HSE06 run on TiOHCl (Pmm2) finished: maximum site-projected spin moment = 1.644 μ_B
PBEsol run on corundum V2O3 finished: maximum site-projected spin moment = 0.821 μ_B [experiment: ordered moment = 1.2 μB (for V)]
r2SCAN run on NbVO4 (Cmmm) finished: maximum site-projected spin moment = 1.775 μ_B
PBE run on spinel MgRh2O4, Au-on-Mg substitution (Au_{Mg}), substituted fraction x = 1/8 finished: maximum site-projected spin moment = 0.069 μ_B
PBE run on Zr3VO8 (Immm) finished: maximum site-projected spin moment = 0.808 μ_B
revPBE run on SmScIr4 (F-43m) finished: maximum site-projected spin moment = 5.792 μ_B
PBEsol run on In5AlN6 (R3), neutral In vacancy (V_{In}) (site 1 of 3), 24-atom supercell (remark: doubtful) finished: maximum site-projected spin moment = 0.474 μ_B
r2SCAN run on monoclinic ZnWO4, Cl-on-O substitution (Cl_{O}) (2-fold site), substituted fraction x = 1/16 (remark: doubtful) finished: maximum site-projected spin moment = 0.333 μ_B